Formula, Case, Method, Remark, "Fermi level, counted upwards from the conduction band minimum, at which the ion takes two electrons and parts into a neutral O vacancy and a distant ion (charge +1) [eV]"
F_O in amorphous In-Ga-Zn-O (In:Ga:Zn = 3:1:1), "O site, original bond lengths 1.83 Å (Ga), 2.07 Å (In), 2.20 Å (In)", HSE06 (relaxed in HSE06), a learned potential made the glass; not checked against measurements; one site in one model, 0.47
F_O in amorphous In-Zn oxide (In:Zn = 5:1), "O site, original bond lengths 1.90 Å (Zn), 2.09 Å (In), 2.22 Å (In)", DD-PBE0, a learned potential made the glass; not checked against measurements; one site in one model, 1.54
F_O in amorphous In-Ga-Zn-O (In:Ga:Zn = 5:1:6), "per-site values, averaged", r²SCAN, "a learned potential made the glass; not checked against measurements; some of the neutral vacancies are shallow in r2SCAN, and may ionise in a larger cell", 0.80
Cl on O's site in amorphous In-Ga-Zn oxide (In:Ga:Zn = 1:1:2), "at an O site originally bonded to Zn at 1.98 Å, In at 2.11 Å, Zn at 2.13 Å, In at 2.21 Å", HSE06, a learned potential made the glass; not checked against measurements; one site in one model; includes a lasting rearrangement of the glass, 0.50
Cl_O in amorphous Ga-Zn oxide (Ga:Zn = 1:5), O site originally coordinated by two Ga at 1.80 and 1.82 Å and one Zn at 1.96 Å, HSE06, a learned potential made the glass; not checked against measurements; one site in one model; includes a lasting rearrangement of the glass, 0.47
F_O in amorphous In-Ga-Zn-O (In:Ga:Zn = 1:3:2), "O site originally coordinated by three Ga at 1.86, 1.87 and 2.19 Å and one In at 2.30 Å", HSE06 (relaxed in HSE06), a learned potential made the glass; not checked against measurements; one site in one model, 0.07
substitutional chlorine impurity (Cl_O) in amorphous In2O3, "at the oxygen site with four indium nearest neighbours at 2.06, 2.13, 2.21 and 2.44 Å prior to defect formation", HSE06, a learned potential made the glass; not checked against measurements; one site in one model, 0.79
F_O in amorphous In-Ga-Zn-O (In:Ga:Zn = 3:1:2), "O site, original bond lengths 1.80 Å (Ga), 2.07 Å (In), 2.24 Å (In)", HSE06, a learned potential made the glass; not checked against measurements; one site in one model, 0.36